{"compound": "HfZrRuCo", "space_group": "F-43m", "method": "PET-OMat-S (machine-learned potential)", "E_f [eV atom⁻¹]": -0.51}
{"compound": "Ba6PN2", "space_group": "P-1", "system": "neutral Ba vacancy (next to 2 N and 1 P), 36-atom cell, from the pure elements", "method": "MACE-MPA-0 (machine-learned potential)", "remark": "doubtful: it relaxed to a cell whose proportions differ from the given one's by over 8%", "energy of formation [eV]": 0.96}